Relaxed structures from a DFT study of cleavage through a sheet of Y on Cu sites in the (100) plane of Cu (Fm-3m); 3.92 Y per nm² or 1 per 4 primitive cells of the plane, neutral cell, cut between atomic planes 1.79 Å apart

They can include metastable forms, forms that only their symmetry keeps from distorting, and reference structures, such as a clean host or a free molecule. Many lattices were held, and may come from another functional. Learned potentials proposed many of the starting structures, and made any amorphous part.

A slab (31 Cu and 1 Y atoms), relaxed in r2SCAN with the first 8 atoms held:
32
Lattice="5.0534 0 0 0 5.0534 0 0 0 25" pbc="T T F"
Cu 0 0 11.61
Cu 2.527 0 11.61
Cu 0 2.527 11.61
Cu 2.527 2.527 11.61
Cu 1.263 1.263 13.397
Cu 3.79 1.263 13.397
Cu 1.263 3.79 13.397
Cu 3.79 3.79 13.397
Cu 1.265 1.267 6.302
Cu 3.787 1.266 6.302
Cu 1.265 3.788 6.302
Cu 3.787 3.788 6.302
Cu 2.526 0.001 8.03
Cu 5.053 0 8.029
Cu 2.526 2.527 8.034
Cu 5.052 2.527 8.03
Cu 1.262 1.263 9.823
Cu 3.79 1.263 9.823
Cu 1.262 3.791 9.824
Cu 3.79 3.791 9.823
Cu 0.014 2.531 15.173
Cu 2.514 2.532 15.176
Cu 0.013 5.048 15.193
Cu 2.516 5.048 15.177
Cu 3.793 1.269 16.889
Cu 3.805 3.787 16.946
Cu 1.256 1.242 17.01
Cu 1.253 3.805 17.024
Cu 2.786 0.058 18.663
Cu 4.903 2.433 18.672
Cu 2.417 2.563 18.835
Y 0.314 4.946 19.621

A slab (31 Cu and 1 Y atoms), relaxed in r2SCAN with the first 8 atoms held:
32
Lattice="5.0534 0 0 0 5.0534 0 0 0 25" pbc="T T F"
Cu 0 0 11.61
Cu 2.527 0 11.61
Cu 0 2.527 11.61
Cu 2.527 2.527 11.61
Cu 1.263 1.263 13.397
Cu 3.79 1.263 13.397
Cu 1.263 3.79 13.397
Cu 3.79 3.79 13.397
Cu 1.266 1.263 6.301
Cu 3.787 1.263 6.301
Cu 1.266 3.786 6.301
Cu 3.788 3.786 6.301
Cu 0 2.525 8.029
Cu 2.527 2.526 8.033
Cu 0 5.052 8.03
Cu 2.527 5.052 8.029
Cu 1.263 1.262 9.823
Cu 3.79 1.262 9.823
Cu 1.262 3.79 9.823
Cu 3.791 3.79 9.823
Cu 0 0.016 15.193
Cu 2.527 0.018 15.172
Cu 0 2.513 15.177
Cu 2.527 2.511 15.176
Cu 1.271 3.798 16.905
Cu 3.783 3.798 16.905
Cu 1.243 1.254 17.028
Cu 3.81 1.254 17.028
Cu 0 2.84 18.665
Cu 2.527 4.87 18.678
Cu 2.527 2.389 18.84
Y 0 0.378 19.616

A periodic cell of the crystal with a sheet of the guest (Cu31Y), relaxed in r2SCAN with its height free:
{"group": "P4/mmm", "cell": {"a": 5.053, "c": 14.837}, "sites": [["Cu", "1a", 0, 0, 0], ["Cu", "1c", 0.5, 0.5, 0], ["Cu", "1d", 0.5, 0.5, 0.5], ["Cu", "2e", 0, 0.5, 0.5], ["Cu", "2f", 0, 0.5, 0], ["Cu", "2g", 0, 0, 0.2464], ["Cu", "2h", 0.5, 0.5, 0.237], ["Cu", "4i", 0, 0.5, 0.2423], ["Cu", "8r", 0.2481, 0.2481, 0.1209], ["Cu", "8r", 0.2591, 0.2591, 0.3634], ["Y", "1b", 0, 0, 0.5]]}
